Calculated properties

- NaTl2GdF6 in #87, Mössbauer signal from 155Gd nuclei: r2SCAN isomer shift against a source in SmPd3 (Gd) 0.53 mm/s, quadrupole coupling (Gd) 0.14 mm/s, field gradient Vzz (Gd) 0.32 ×10²¹ V/m², field gradient's asymmetry (Gd) 0.00
- CrCoAl12 in #38: r2SCAN energy of formation -0.12 eV/atom
- LaRh2Al10 in #63: r2SCAN states at the Fermi level per eV per atom of its element (La 5d) 0.61, states at the Fermi level per eV per atom of its element (La 4f) 0.11, states at the Fermi level per eV per atom of its element (Rh 4d) 0.28, states at the Fermi level per eV per atom of its element (Al 3p) 0.17
- RbLiFe2Cl6 in #1: r2SCAN+U+rVV10 electron mass (at 3° from [110]) 18 m_e
- RbTmSeS in #160: r2SCAN+rVV10 (remark: 4f levels left out) energy above hull 5 meV/atom, density 5.50 g/cm³
- PdPtAl in #194: r2SCAN permittivity at 633 nm (ε1) -3.5, permittivity at 633 nm (ε2) 20
- Mg3RuPd2Sn3 in #189: r2SCAN permittivity at 633 nm (ε1) -1.9, permittivity at 633 nm (ε2) 13
- ScRu6P4 in #187: r2SCAN (remark: metallic, and in good metals electrons carry most of the heat) electronic thermal conductivity by Wiedemann Franz at 300 K 15 W/(m K), bulk over shear modulus 2.32, longitudinal sound speed 6.84 km/s, transverse sound speed 3.58 km/s, mean sound speed 4.01 km/s, Debye temperature 499 K, minimum lattice thermal conductivity 1.4 W/(m K)
- KMnInF6 in #163: r2SCAN+U electron density of states mass 0.40 m_e, effective density of conduction states at 300 K 6.4e+18 per cm³, distance to the next conduction band of its spin 0.63 eV, distance to the conduction bottom of the other spin 0.21 eV, hole density of states mass 26 m_e, effective density of valence states at 300 K 3.4e+21 per cm³
- Na2CeInSe4 in #10: r2SCAN+rVV10 nearest neighbours (In–Se) 2.81 Å, nearest neighbours (Ce–Se) 2.93 Å, nearest neighbours (Na–Se) 2.95 Å
- TlFe3(CO3)4 in #5: r2SCAN+U energy above hull 53 meV/atom, density 4.57 g/cm³, formation energy with spin-orbit coupling -1.499 eV/atom
- Rb2AgSn3S8 in #160: r2SCAN+rVV10 energy of formation -0.68 eV/atom
- BaNpTaO6 in P-31c: r2SCAN electron mass (in the ab plane) 3.9 m_e
- ThCr2Si2-type SmCo2P2: r2SCAN states at the Fermi level 0.39 per eV per atom
- Ti5Rh6Cu in Immm: r2SCAN field gradient Vzz (Cu) -0.71 ×10²¹ V/m², field gradient's asymmetry (Cu) 0.51, quadrupole coupling size (Cu) 3.76 MHz, highest NQR line (Cu) 1.96 MHz
- LaPt2Ge3 in I4/mmm: r2SCAN nearest neighbours (Ge–Ge) 2.47 Å, nearest neighbours (Pt–Ge) 2.50 Å, nearest neighbours (La–Ge) 3.27 Å